Task: estimate the r2SCAN+rVV10 result for RuO4 adsorbed on a full inhibitor layer of 1,2,4-triazole (bound by triazole + NH2* → C2H2N3* + NH3; 3.4 per nm²) on amorphous Si3N4 film surface with NH2 and NH site densities of 4.3 and 4.3 nm⁻², respectively (simulation cell cross-section 1.16 nm²) (remark: not checked against measurements; one patch of a glass that a learned potential made; the slab has a lower form).
Answer: molecular adsorption energy (negative if bound) -0.68 eV

Q: What does rev-vdW-DF2 give for CHCHCHC* dissociation to CCHCHC* + H* on the NiAl(110) surface exposing both Al and Ni (remark: this method missed its lab check)?
A: The activation barrier from the adsorbed reactant is 0.77 eV.

Q: What does transition-state theory on optB88-vdW//r2SCAN+rVV10 give for HfCl4 adsorbed on (0001)-oriented Ru with a (2×2) superstructure of hcp-bound O (one O per four surface Ru atoms) (lateral cell area 1.01 nm², under 10 Pa of gas) (remark: not checked against measurements)?
A: The log10 of the equilibrium fractional coverage by the intact molecule, ignoring reactions (250 °C) is 0.0.

Q: What does RPBE//rev-vdW-DF2 give for the reaction Al(iPr-amd)Cl* → AlCl* + iPr-amd* on Al/Co-terminated CoAl(110) (iPr-amd: N,N'-diisopropylacetamidinate) (remark: the program warned about an electronic state)?
A: The activation barrier from the adsorbed reactant is 1.47 eV.

Task: estimate the ωB97M-V//ωB97X-D3(BJ) result for the reaction SiF2ClI(g) + e⁻ → SiF2I⁺(g) + Cl⁻(g) + e⁻ (remark: not checked against measurements).
Answer: thermochemical threshold energy at 0 K 9.30 eV

Task: estimate the hybrid DFT (HSE06) result for Al3Zr5C (P63/mcm, hexagonal) (relaxed using the r2SCAN functional).
Answer: ballistic conductance per area (across the (0001) plane) 0.778 ×10¹⁵ S/m², ballistic conductance per area (across the (10-10) plane) 0.231 ×10¹⁵ S/m², ballistic conductance per area (across the (11-20) plane) 0.231 ×10¹⁵ S/m² and ballistic conductance per area (across the (10-11) plane) 0.630 ×10¹⁵ S/m²

Task: estimate the DFT (PBEsol) result for the band of the Si-N stretch of N bonded to two C and Si (mixed with the motion of the slab's own bonds; one mode per cell) at the reacting site after the step Hf(NEtMe)4 → Hf(NEtMe)3* + NEtMe* on p(2×2) buckled-dimer reconstruction of clean Si(100) (supercell cross-section 1.2 nm²) (remark: the product may have lower forms).
Answer: harmonic wavenumber 657 cm-1

Task: estimate the DFT-LDA result for La/Al co-doped SrTiO3 perovskite (1 La replacing Sr and 1 Al replacing Ti per 4 f.u.) (coherent epitaxial (001) film on SrMoO3, most stable of the arrangements tested, P1 structure) (remark: not checked against measurements; for one orientation of the dopants).
Answer: strain energy relative to the stress-free cell 79.3 meV per formula unit, mean in-plane stress (positive if tensile) 7.7 GPa and imposed biaxial strain (positive if tensile) 2.45 %

Q: What does RPBE give for interstitial C at the Σ3 (112)[1-10] symmetric tilt grain boundary in fluorite CoSi2 (solute coverage of one atom per 1.04 nm²) (remark: not checked against measurements; the fracture surfaces are metastable)?
A: The Rice-Wang change in the work of separation per solute atom (negative if embrittling) (solute at its most stable site on either fracture surface) is -1.04 eV.

Q: What does r2SCAN+rVV10 give for the reaction SiH2Cl* → SiH2* + Cl* (further dissociation; following SiH2Cl2 → SiH2Cl* + Cl*; the grafted Si is bonded to three Mo of the surface) on adsorbate-free Mo(110) (periodic surface cell, 1.12 nm²) (remark: not checked against measurements)?
A: The reaction energy is -0.52 eV and the reaction energy (to the product, at the best site found) is -0.98 eV.

Task: estimate the harmonic transition-state theory on RPBE//rev-vdW-DF2 result for the AlH(CH3)2Cl + RuCl(CO)3 → Ru(CH3)Cl(CO)3 + AlH(CH3)Cl reaction with all species adsorbed on Al-terminated RuAl(100).
Answer: log10 of the forward rate constant in s⁻¹ (200 °C, per site at unit coverages) -8.9, log10 of the forward rate constant in s⁻¹ (300 °C, per site at unit coverages) -5.3, log10 of the forward rate constant in s⁻¹ (400 °C, per site at unit coverages) -2.8 and log10 of the backward rate constant in s⁻¹ (300 °C, per site at unit coverages) -0.8

Q: What does a mean-field microkinetic model on RPBE//rev-vdW-DF2 (worse than guessing on published processes) give for thermal atomic layer deposition of RhSi from Rh(CH2CHCH2)(CO)2 and then SiH4 on the silicon-terminated RhSi(011) surface (MnP structure, b < a < c) (doses: 10 Pa for 2 s then 100 Pa for 10 s, with 5 s purges) (remark: this model missed its lab check; growth from the precursor alone may be false; the model has no sink for the precursor's carbon, so any that stays limits growth; no sign that the precursor is stable; a dose's limit may be the assumed depth at some temperatures)?
A: The highest temperature of the ALD window (scanned from 50 to 400 °C) is 250 °C.

Task: estimate the DFT (r2SCAN) result for an In atom (bonded to 5 O; 3.83 Å from the defect) at an O vacancy holding one H (charge +1; as H on metal; the missing O was bonded to 1 In, 1 Ga and 1 Zn; nearest metals Ga at 1.7 Å, Zn at 2.1 Å, In at 2.1 Å, In at 3.6 Å and In at 3.8 Å) in amorphous In-Ga-Zn oxide (In:Ga:Zn = 2:1:1) (remark: such values missed their lab check, which had only other elements; a learned potential made the glass).
Answer: quadrupole coupling C_Q of ¹¹⁵In -234 MHz and field-gradient asymmetry η 0.27

Q: What does PBEsol on HSE06 geometries give for a H interstitial complexed with an O interstitial in 4H-carborundum (P63mc, hexagonal) (4H polytype, charge 0, spin 1/2, about C1 symmetry, nucleus: C with 4 Si at 1.87 to 1.90 Å, 4.48 Å from the atom with the most spin) (remark: this charge is never the stable one)?
A: The isotropic ¹³C hyperfine coupling a is 24.2 MHz, the axial ¹³C hyperfine coupling b (A∥ = a + 2b) is 0.92 MHz and the net spin on the atom (in its Voronoi cell) is 0.011 electrons.

Q: What does ωB97M-V//ωB97X-D3(BJ) give for the gas-phase dissociation CuCp(CNMe)⁺ → CuCp + CNMe⁺ (CNMe: methyl isocyanide) (remark: not checked against measurements)?
A: The dissociation energy at 0 K is 6.52 eV.

Q: What does scalar-relativistic PBE0 give for an isolated pair of neutral Cl and Ru atoms (lowest electronic state found, relative to the separate atoms) (remark: not checked against measurements)?
A: The interaction energy (2 Å apart) is -3.081 eV.

Q: What does B2GP-PLYP-D3(BJ)//ωB97X-D3(BJ) give for gaseous SnCl(OH) (name: chloro(hydroxo)tin) (remark: not checked against measurements)?
A: The vertical ionization energy is 10.28 eV, the adiabatic ionization energy is 9.80 eV, the vertical electron affinity is 0.78 eV, the adiabatic electron affinity is 1.02 eV and the anion vertical detachment energy is 1.15 eV.

Task: estimate the transition-state theory with Eckart tunneling on PW6B95-D3(BJ)//ωB97X-D3(BJ) result for the gas-phase reaction Si(CH3)2(N(CH3)2)2 + SiCl(OSiH3)3 → SiCl(CH3)2(N(CH3)2) + Si(OSiH3)3(N(CH3)2) (second reactant: a molecular model of a chloride; surface modeled: silica) (remark: not checked against measurements; part of the path wasn't followed, so the barrier may be higher).
Answer: log10 of the rate constant in cm³ molecule⁻¹ s⁻¹ (100 °C, high-pressure limit) -30.4, log10 of the rate constant in cm³ molecule⁻¹ s⁻¹ (200 °C, high-pressure limit) -27.8, log10 of the rate constant in cm³ molecule⁻¹ s⁻¹ (300 °C, high-pressure limit) -26.1 and log10 of the rate constant in cm³ molecule⁻¹ s⁻¹ (400 °C, high-pressure limit) -24.8

Task: estimate the rev-vdW-DF2//r2SCAN+rVV10 result for the etch step *AlF + *NH + HF(g) + HF(g) → *AlF-F + *NH-H + HF(g) (HF splitting its H-F bond over AlF and NH, with a second HF as the proton's relay) on AlN(10-10), with one F on each top Al and one H on each top N (0.93 nm² cell) (remark: not checked against measurements).
Answer: activation barrier (from the adsorbed state) 2.00 eV, transition-state energy (relative to the separated reactants) 1.10 eV and reverse barrier (from the adsorbed products) 0.37 eV

Task: estimate the RPBE//rev-vdW-DF2 result for the reaction 2 NiAl(s) + Al(C2H5)3(g) → Ni2Al3(s) + 9/4 C(s) + 15/4 CH4(g) (remark: this method missed its lab check, putting depositions too far uphill).
Answer: electronic reaction energy -2.52 eV, reaction free energy with each gas at 1 bar (200 °C) -3.95 eV, reaction free energy with each gas at 1 bar (300 °C) -4.22 eV and reaction free energy with each gas at 1 bar (400 °C) -4.48 eV

Task: estimate the ωB97X-D3(BJ) result for the TS for the gas-phase reaction of Si(CH3)3(OCH3) with SiH(OSiH3)3 to give SiH(CH3)3 and Si(OCH3)(OSiH3)3 (singlet path; second reactant: a molecular model of a hydride; surface modeled: silica).
Answer: Si-O distance (forming bond) 1.73 Å and Si-O Mayer bond order (forming bond) 0.84

Q: What does CCSD(T)//PBE0-D3(BJ) give for the gas-phase reaction AlMeCl2(PMe3) → AlMeCl2 + PMe3?
A: The bond dissociation enthalpy at 298 K is 121.3 kJ/mol.

Q: What does one-shot HSE06 on r2SCAN+rVV10 orbitals and geometries give for a (0001) slab in vacuum with 2 cation layers cleaved from bulk wurtzite GaN (space group P6_3mc) (2×2 cell, with 1 × (N³⁻ added on the positive face and N³⁻ taken off on the negative face) per 35 Å² cell, faces named by its polarization as cut) (remark: not checked against measurements; the film left that phase as it relaxed, and what it became depends on the search; the phase may yet survive in DFT)?
A: The excess energy per surface area (mean of both faces, relative to the crystal) is 2.293 J/m² and the energy relative to the bulk wurtzite (P63mc) phase is 1257.3 meV per cation.

Task: estimate the r2SCAN + SOC + Boltzmann transport with a constant mean free path result for Ni4Au2Si7 (C2/m) (r2SCAN structure, axes b < c < a) (remark: the same calculation in r2SCAN missed its lab check; so anisotropic that a polycrystal's value can lie far from the mean).
Answer: ordinary weak-field Hall coefficient at 295 K (negative if electron-like) (averaged over directions) 7.47 ×10⁻¹⁰ m³/C